crystal  symmetry  system  functional  result
tetragonal titanium tantalum carbide (TiTaC2)  No. 141  C-site N, 1 in 16  r2SCAN  density of states N(E) averaged over approximately E_F ± 0.4 eV 0.269 states/eV per atom
tetragonal intermetallic Fe8Sn (101) surface  No. 139  12.9 Å film  r2SCAN  total magnetic moment per atom 2.5 μB per atom